Crystal  Space group  Case  Method  a-axis length [angstrom]  Mass density [g/cm3]  Average nearest-neighbour interatomic distance [angstrom]  Shortest Rb–neighbor distance in the first coordination shell [angstrom]  Longest Rb–X distance (X = first-shell neighbor) [angstrom]  Strain averaged over the two transverse directions [%]
F12GaRb4V  P-3m1  +1.5% strain applied along the [0001] axis  DFT-PBEsol  5.904  3.674  2.049  2.689  2.956  -0.161